Computed values

crystal & symmetry & system & theory & remark & result \\
\hline
adsorbate-free TiC(100) & - & ordered monolayer of the thiol C6H6S (R-SH → RS* + ½ H2, R = phenyl), 3.57 molecules/nm², 1 per cell & rev-vdW-DF2 & this kind of calculation missed its lab check & monolayer thickness d between the uppermost atoms of the uncoated substrate and of the molecules, neglecting H 4.9 angstrom \\
AlSc & Pm-3m, #221 & free-standing (100) nanofilm (thickness 1.86 nm), atomic layers: 11, termination: Al on both faces & PBEsol on rescaled r2SCAN geometries & this method missed its lab check on elements' work functions & work function 3.84 eV \\
amorphous-phase Na₂Si₂O₅ & - & reaction Si-O + HF → Si-F + H-O of one molecule with one Si-O bond, for one 1.57 Å Si–O bond chosen for a low-energy transition state, attacked Si bonded to 4 O, leaving O bonded to 1 Si and 3 Na at 99°, 101° and 116° to that bond & PBE0-D3(BJ) on r2SCAN+rVV10 geometries & a learned potential made the glass; the molecule falls apart with no barrier; the attacked bond doesn't fully break & calculated Γ–Γ gap of the periodic cell in the product configuration 5.96 eV \\
F (interstitial) at the commensurate heterointerface of Al₃Sc(111) with the N-terminated (000-1) surface of wurtzite AlN & - & interfacial solute density of one atom per 1.16 nm², 4:13 surface cells in coincidence at 13.9°, AlN side strained by 3.2% and 3.2% & RPBE & the same calculation in r2SCAN missed its lab check; an idealized interface, with no sites tried inside the AlN; the conductor would break within itself first; the fracture surfaces are metastable; includes a transfer of charge that parted faces wouldn't have & effect of solute on work of separation, per solute atom, Rice-Wang (positive = cohesion-enhancing, negative = embrittling), AlN-side fracture surface carrying the solute 1.14 eV \\
H/Si(100)-(2×1) (1 ML, one H per dimer atom) & - & surface Si atom (bonded to 3 Si, and to Sb of the adsorbate; level with the adsorbate-free surface's top heavy atom) beside the adsorbed product of the step Si-H* + Sb(NMe2)3 → Si-Sb(NMe2)2* + HNMe2, adsorbate coverage of 0.85 per nm² & PBEsol ΔSCF on r2SCAN+rVV10 geometries & its lab check passed, but had no case like this; the product may have lower forms; less sure, as electrons probably drifted into a level that the hole pulls down & Si 2p3/2 core-level binding energy (CLBE, from the surface's pre-adsorption vacuum level, aligned to one measured peak) 104.07 eV; Si 2p3/2 binding energy shift relative to the substrate peak 0.08 eV \\
substitutional Al on Ni sites at the (111) twin boundary of MnP-type NiSi & - & one solute per 1.14 nm² of boundary area & RPBE & not checked against measurements; the cut leaves faces that lie above the crystal's plain ones & solute-induced change in the work of separation per solute atom in the Rice-Wang model, lowest-energy site on either fracture surface (negative = embrittling) -0.86 eV \\
zinc-blende GaAs & - & O_As-V_As, overall spin moment 1 μB when the defect charge is +1, 0 μB when it is 0, metastable arrangement when it is +1 & DFT-HSE06 & one charge is never the lowest (negative U); one vibration describes it poorly; such values missed their lab check & effective harmonic phonon energy of the q = +1 potential energy curve in the +1/0 configuration coordinate diagram 8 meV; electron–phonon coupling strength (Huang–Rhys factor) in charge state 0, from the geometry of charge state +1 33; effective harmonic phonon energy of the q = 0 potential energy curve in the +1/0 configuration coordinate diagram 11 meV \\
HfZrO4 & Pc & Sr on Hf's site next to Y on Hf's site, polar orthorhombic phase, Hf and Zr in alternate (001) planes, charge 0, spin 1/2, about C1 symmetry, nucleus: Zr with 7 O at 2.06 to 2.23 Å, 2.13 Å from the atom with the most spin & r2SCAN on HSE06 geometries & a lower, rearranged state exists; the isotropic part is numerically unsure by about 3 MHz; the isotropic part lacks core polarization; in a test radical the isotropic part was over 25% off the all-electron value & isotropic ⁹¹Zr HFCC 11.4 MHz \\
AsH₃ on an otherwise clean Ta(110) surface & - & coverage 0.81 per nm², reacted: split into As (on Ta) and 3 × H (on Ta), 3 As-H bonds opened & r2SCAN+rVV10 & this method missed its lab check & reactive adsorption energy relative to the gas-phase molecule (negative = exothermic) -6.41 eV \\
interstitial O near the interface of amorphous Al2O3 on monolayer MoS2 & - & 2.1 Å into the amorphous Al2O3 from interface 1, bonded to 1 Al + 1 O at charge +2, bonded to 2 Al + 1 H at charge -2 & HISS & one site in one model; a metastable level in HSE06; includes a wider rearrangement of the stack; not converged with the cell's size; an unsure charge correction; its depth differs with its charge; the same calculation in HSE06 missed its lab check & ε(+2/+1) − E_VBM (monolayer MoS₂) 1.22 eV \\
WCl₅* → WCl₄* + Cl* on H-precovered, Si-terminated tetragonal WSi₂(112) (7.2 H/nm²) & - & supercell area of 1.24 nm² & harmonic transition-state theory on r2SCAN+rVV10//rev-vdW-DF2 & the same calculation in rev-vdW-DF2 missed its lab check on clean surfaces' barriers; the surface itself rearranges; the layer rearranges into a higher form than its reference, and a lower one may exist; may be too fast, as any rise to the separated fragments isn't counted & log10(reaction probability per collision from the gas) at 300 °C, site blocking by the layer ignored 0.0 \\
α-GaN & - & Ca_Ga-V_Ga, net spin moment: 1 μB for charge +1, 0 μB for charge 0 & DFT-r2SCAN & the same atoms are lower as another defect; such energies were too low in their lab check & vertical emission energy for radiative capture of an electron by the defect in charge state +1 1.39 eV; E_abs for electron photoemission to the conduction band from q = 0 (vertical) 2.29 eV; vertical emission energy for radiative hole capture at charge state 0 0.08 eV; E_abs for hole photoemission to the valence band from q = +1 (vertical) 0.97 eV \\